{"compound": "am-InGaZnO4", "system": "In atom (bonded to 5 O; 3.59 Å from the defect) at an O vacancy (charge +2; the missing O was bonded to 2 In, 1 Ga and 1 Zn; nearest metals In at 2.3 Å, In at 2.3 Å, Zn at 2.5 Å, Ga at 2.9 Å and Ga at 3.2 Å)", "method": "LAK on r²SCAN geometries", "remark": "such values missed their lab check, which had only other elements; a learned potential made the glass", "quadrupole coupling C_Q of ¹¹⁵In [MHz]": 261}